Calculated properties

Crystal  Case  Method  Remark  Result
Si(100)-(2×1), with one H on each dimer atom  etch step (*Ge)2(*SiH)SiF + HF(g) → (*Ge)2SiF2 + *SiH2 (HF breaking the Si-Si dimer bond; Ge in place of two of the site's Si neighbours), 1.18 nm² cell  transition-state theory on r2SCAN+rVV10  this method missed its lab check on barriers  log10 of the rate per vacant site in s⁻¹ for barrier crossing from the gas phase, 1 Torr and 25 °C -14.7; log10 of the rate per vacant site in s⁻¹ for barrier crossing from the gas phase, 1 Torr and 250 °C -7.0; log10 of the rate per vacant site in s⁻¹ for barrier crossing from the gas phase, 1 Torr and 600 °C -2.8; log10 of the rate coefficient in s⁻¹ for crossing the activation barrier from the adsorbed state, 25 °C -10.9; log10 of the rate coefficient in s⁻¹ for crossing the activation barrier from the adsorbed state, 250 °C -0.9; log10 of the rate coefficient in s⁻¹ for crossing the activation barrier from the adsorbed state, 600 °C 4.4
intermediate in the aqueous oxidation of the Si-Ge bond of Si(GeH3)(OH)2-GeH3 (a cluster model of SiGe) by peracetic acid  3 further explicit waters, etchant at 1 mol/L, multistep oxidation; at this point: adduct  B3LYP-D4/C-PCM  -  Si–Ge(leaving group) distance 2.413 Å